Computed values

[r2SCANh] In₅N₂P₂As (Imm2, orthorhombic): calculated min. direct gap = 0.383 eV